According to r²SCAN, GaAlSn (F-43m) has an electronic DOS at the Fermi energy of 0.12 per eV per atom.